{"formula": "ordered PbS0.25Te0.75", "sg": "R-3m", "xc": "HSE06", "calculated VBM–CBM gap [eV]": 1.03}
{"formula": "KLiAgVTe4", "sg": "I-4", "case": "same cell size and shape as KNaLiVTe4", "xc": "PBEsol", "calculated VBM–CBM gap [eV]": 0.00}
{"formula": "InAlN2", "sg": "R3m", "case": "+3% biaxial strain in the (10-10) plane, other dimensions held", "xc": "GW (G₀W₀@PBE)", "calculated VBM–CBM gap [eV]": 1.27, "measured": "Al0.5In0.5N (alloy, wurtzite, P63mc): optical gap 2.56 eV (film, sputtered on sapphire, degenerate n-type 10^20-10^21 cm-3, Burstein-Moss shifted)"}
{"formula": "4H-SiC", "sg": "P63mc", "case": "at 2.5 GPa", "xc": "HSE06", "calculated VBM–CBM gap [eV]": 3.22, "measured": "SiC (4H, P63mc) at ambient pressure: band gap 3.1 eV (298 K)"}